Computed values

With r²SCAN+SOC, we obtain for Ag substituting for Ir in MoIr2Al (P4/mmm) (1 in 16) a density of states within about 0.4 eV of the Fermi energy of 0.381 states/eV per atom.